Computed values

crystal & space group & theory & computed band-gap energy [eV] \\
\hline
Co3 Ir1 Ni1 & Imm2 & HSE06 & 0.0 \\
RuIr7 & Fm-3m & HSEsol & 0.0 \\